Calculations on an S atom (bonded to 3 O and C) of intact adsorbed MeSO3H on clean W(110) surface (at a coverage of 0.88/nm²) with RPBE ΔSCF on r2SCAN+rVV10 geometries (remark: not checked against measurements; at best metastable, as a reacted form is lower) yield a core-level S 2p3/2 binding-energy shift (relative to S bonded to 3 O and C in gaseous MeSO3H, after adding the adsorbate-free surface's work function) of -1.27 eV. Calculations on an S atom (in F3S; bonded to 3 F, and to C of the surface) of reacted SF4 (split into CH3F3S (with CH3 from the slab, with no bond to the surface) and F (on Si)) on (101) surface of α-cristobalite SiO<sub>2</sub> bearing 2.4 trimethylsiloxy and 2.4 OH groups per square nanometer (at a coverage of 0.61/nm²) with r2SCAN ΔSCF on r2SCAN+rVV10 geometries (remark: not checked against measurements; one of several forms of this termination; other products may be lower) yield an E<sub>B</sub>(S 2p3/2) − E<sub>B</sub>(S 2p3/2 of S bonded to 4 F in gas-phase SF<sub>4</sub>) of -4.06 eV, a ΔBE_initial(S 2p3/2) vs. S bonded to 4 F in SF<sub>4</sub>(g) of -2.73 eV and an electronic relaxation part of the sulfur 2p3/2 XPS shift, referenced to S attached to 4 F in SF<sub>4</sub> vapour of -1.33 eV.